| crystal | symmetry | case | theory | remark | result |
|---|---|---|---|---|---|
| gas-phase dissociation AlMe2(NSi2H6)⁻ → AlMe2⁻ + NSi2H6 | - | - | ωB97M-V//ωB97X-D3(BJ) | not checked against measurements | dissociation energy at 0 K 4.24 eV |
| perovskite SrTiO3 with 1 Zr for Ti in 8 formula units | - | stress-free, space group R3, pseudocubic axes a ≤ b ≤ c | PBEsol on r²SCAN+rVV10 geometries | this method missed its lab check | optical permittivity along a 5.81; optical permittivity along b 5.81; optical permittivity along c 5.81 |
| clean W(110) | - | reaction HfCl4 → HfCl3* + Cl* at a full inhibitor layer of 1,2-ethanedithiol (bound by ethanedithiol → C2H4* + 2 S* + H2; 2.0 per nm²), less one molecule per cell,, 1.48 nm² cell | r²SCAN+rVV10 | not checked against measurements; the inhibitors move aside, over an unknown barrier | reaction energy (from the separated reactants to the adsorbed products) -2.07 eV |
| single I-for-Si substitution in the terminating Si plane of ZrSi$_2$(021) | - | axes c < a < b, I relaxes off the site | rev-vdW-DF2 | this method missed its lab check on pure metals | substitution energy (I taken from gaseous HI minus ½ H2, Si returned to solid Si) -2.03 eV; segregation energy (from the like site 5.6 Å deep, negative if this site is favored) -4.82 eV |
| (111) surface of BaF$_2$ | - | reaction Ba* + 2 F* + 2 PEt3(g) → Ba vacancy + BaF2(PEt3)2(g) at a top Ba atom (originally bonded to 7 F), 1.48 nm² cell | RPBE//r²SCAN+rVV10 | not checked against measurements | overall reaction energy per atom removed 3.81 eV |
| the reaction Ru(C2H5)Cp(CO)2* → RuCp(CO)2* + C2H5* on Ru(0001) precovered with 1.3 (Cp) per nm² | - | 1.59 nm² cell | RPBE//rev-vdW-DF2 | - | activation barrier from the adsorbed reactant 0.65 eV; energy of the transition state relative to the gas-phase reactant 0.45 eV; energy of the transition state less that on the clean surface, both relative to the gas 0.14 eV |
| YOsB4 | Pbam | r2SCAN structure, axes c < a < b | LAK | - | mean Fermi velocity 5.28 ×10⁵ m/s |
| V_O near the a-SiO$_2$/a-InGaZnO$_4$ interface | - | 3.1 Å into the amorphous InGaZnO4 from interface 2, total charge 0, reaction: the O vacancy + H2 → 2 H on its cations | RPBE | one path at one site in one model; an end point may not be fully relaxed; more than one step, with one saddle converged; the path dips below its start; the reactants have a lower arrangement; not checked against measurements | forward barrier 0.14 eV |
| elementary step CH$_3$CH* + O* → CH$_2$CH* + OH* on Mo(321) | - | - | harmonic transition-state theory on RPBE//rev-vdW-DF2 | - | log10 of the forward rate constant in s⁻¹ (200 °C, per site at unit coverages) 1.5; log10 of the forward rate constant in s⁻¹ (300 °C, per site at unit coverages) 3.4; log10 of the forward rate constant in s⁻¹ (400 °C, per site at unit coverages) 4.8; log10 of the backward rate constant in s⁻¹ (300 °C, per site at unit coverages) 4.0 |
| reaction Ta((CH3)3CN)(N(CH3)2)3* → Ta(N(CH3)2)3* + (CH3)3CN* on Si-terminated TaSi2(10-12) | - | - | rev-vdW-DF2 | - | Ta-N distance in the transition state (breaking bond) 3.10 Å; magnitude of the transition state's imaginary frequency (rigid slab) 62 cm-1; net Bader charge on the adsorbate in the transition state -1.71 e; zero-point correction to the forward barrier -0.05 eV |
| single In atom on freestanding 1H-MoS$_2$ monolayer with an S divacancy formed by removing the top and bottom S atoms of one column | - | at the transition state for passing through | r²SCAN+rVV10 | - | distance from the sheet's mid-plane 0.00 Å; Bader charge of In 0.23 e; Hirshfeld moment of In 0.09 μB; net spin moment 1 μB; shortest In-Mo distance 2.54 Å; deformation energy of the sheet 5.11 eV |
| product complex of the gas-phase protolysis CoCp(CO)2 + CH3OH → Co(CH3O)(CO)2 + CpH | - | singlet | ωB97X-D3(BJ) | - | entropy at 298 K and 1 bar relative to the separated reactants -174.6 J/(mol K); total Hirshfeld charge on the first reactant's atoms 0.27 e |
| (101) surface of α-cristobalite SiO$_2$ with a single-silanol density of 4.9 nm⁻² | - | O atom (in C6H20HfN3O3Zr; bonded to H and Zr; accepting an H bond from O) of the adsorbed product of the step Zr-O-H* + Hf(NMe2)4 → Zr-O-Hf(NMe2)3* + HNMe2 (earlier: ZrCl4 binds at O-H and loses Cl as HCl, then H2O replaces the grafted group's Cl with OH, releasing HCl (three times)), coverage 0.61 per nm² | PBEsol ΔSCF on r²SCAN+rVV10 geometries | not checked against measurements; the product may have lower forms | core-level O 1s binding-energy shift (relative to O bonded to 2 H in gaseous H2O) -2.10 eV |
| amorphous indium gallium zinc oxide with an atomic ratio of In:Ga:Zn = 3:1:2 | - | O atom (bonded to 4 Zn; 2.66 Å from the defect) at interstitial H (charge -1; as H on metal; nearest metals Ga at 1.6 Å, Zn at 2.1 Å, In at 3.1 Å, Zn at 3.2 Å and In at 3.3 Å) | HSE06 on r²SCAN geometries | such values missed their lab check; a learned potential made the glass; usually not the lowest form at this charge; includes a lasting rearrangement of the glass | quadrupole coupling C_Q of ¹⁷O -0.96 MHz |
| the reaction CH3NC* → CH2NC* + H* on Si-terminated Mo5Si3(110) | - | - | rev-vdW-DF2 | not checked against measurements | reaction energy (each species adsorbed separately) 0.05 eV |
| isolated neutral K–Cd atom pair | - | lowest electronic state found, spin-unrestricted | scalar-relativistic r²SCAN | - | net number of unpaired spins (0.7 Å apart) 1; net number of unpaired spins (0.8 Å apart) 1; net number of unpaired spins (0.9 Å apart) 1; net number of unpaired spins (1 Å apart) 1; net number of unpaired spins (1.1 Å apart) 1; net number of unpaired spins (1.2 Å apart) 1 |
| BuSH adsorbed on TiN(111), with a full layer of O in the places of the next N, and H on one O in three | - | coverage 1.08 per nm², intact | r²SCAN+rVV10 | an idealized termination | deformation energy of the surface 0.05 eV; deformation energy of the adsorbate 0.06 eV; interaction energy of the deformed adsorbate and surface -0.97 eV; nonlocal dispersion term of the adsorption energy -0.42 eV |
| isolated neutral Rh–Pb atom pair | - | lowest electronic state found, spin-unrestricted | scalar-relativistic r²SCAN | - | net number of unpaired spins (1 Å apart) 3; net number of unpaired spins (1.1 Å apart) 3; net number of unpaired spins (1.2 Å apart) 3; net number of unpaired spins (1.3 Å apart) 3; net number of unpaired spins (1.4 Å apart) 1; net number of unpaired spins (1.5 Å apart) 1 |
| gas-phase reaction HfCl4 + B(OH)(OSiH3)2 → Hf(OB(OSiH3)2)Cl3 + HCl | - | second reactant: a molecular model of boron's hydroxyl; surface modeled: silica | transition-state theory with Eckart tunneling on ωB97M-V//ωB97X-D3(BJ) | not checked against measurements; another of the model's groups binds in the highest saddle, which may lie too low | log10 of the rate constant in cm³ molecule⁻¹ s⁻¹ (100 °C, high-pressure limit) -15.3; log10 of the rate constant in cm³ molecule⁻¹ s⁻¹ (200 °C, high-pressure limit) -15.3; log10 of the rate constant in cm³ molecule⁻¹ s⁻¹ (300 °C, high-pressure limit) -15.3; log10 of the rate constant in cm³ molecule⁻¹ s⁻¹ (400 °C, high-pressure limit) -15.3 |
| the gas-phase reaction Be(OMe)2 → BeH(OMe) + HCHO | - | - | r²SCAN-D4//PBE0-D3(BJ) | not checked against measurements | reaction enthalpy at 298 K 225.8 kJ/mol |
| La/Al co-doped CaTiO$_3$ perovskite (2 La replacing Ca and 2 Al replacing Ti per 8 f.u.) | - | one quasi-random cell, stress-free, space group P1, pseudocubic axes a ≤ b ≤ c | DFT-LDA | not checked against measurements | lattice constant a 3.766 Å; lattice constant b 3.766 Å; lattice constant c 3.777 Å; volume per formula unit 53.58 Å³ |
| non-crystalline In-Ga oxide of metal composition In:Ga = 2:1 | - | O atom (bonded to 1 In and 2 Ga; 2.90 Å from the defect) at an O vacancy (charge 0; the missing O was bonded to 1 In and 2 Ga; nearest metals In at 1.7 Å, Ga at 1.8 Å, Ga at 2.5 Å, Ga at 3.3 Å and In at 3.4 Å) | r2SCAN meta-GGA | such values missed their lab check; a learned potential made the glass; includes a lasting rearrangement of the glass | quadrupole coupling C_Q of ¹⁷O 5.38 MHz; field-gradient asymmetry η 0.23 |
| amorphous indium gallium zinc oxide with an atomic ratio of In:Ga:Zn = 3:2:1 | - | O atom (neighbours In at 2.06 Å (which has 6 O), In at 2.07 Å (4 O), In at 2.21 Å (6 O); 3.05 Å from the defect) at an O vacancy holding one H (charge 0; as H on metal; the missing O was bonded to 2 In, 1 Ga and 1 Zn; nearest metals Ga at 1.9 Å, In at 2.4 Å, Zn at 2.5 Å, In at 2.6 Å and In at 3.6 Å) | r2SCAN meta-GGA | a learned potential made the glass; it may ionize in a larger cell; this form is never the stable one in HSE06 | net s spin on the atom (in its PAW sphere) 0.005 electrons; net p spin on the atom (in its PAW sphere) 0.077 electrons |
| clean Cu(111) | - | reaction Hf(NMe2)4 → C8H23HfN4* + H* (by C-H scission; Hf(NMe2)4 = tetrakis(dimethylamido)hafnium) at a full inhibitor layer of ethanol (bound by EtOH → C2H5O* + ½ H2; 4.7 per nm²), less one molecule per cell,, 1.48 nm² cell | rev-vdW-DF2//r²SCAN+rVV10 | not checked against measurements; the inhibitors move aside, over an unknown barrier | reaction energy (from the separated reactants to the adsorbed products) 0.42 eV |